AlLa2NY (P4/mmm); vdW-DF-cx (remark: doubtful: the cell and its end members may not have kept one structure); enthalpy of mixing ΔH_mix from the Pm-3m end members La3AlN and Y3AlN 34.62 meV/atom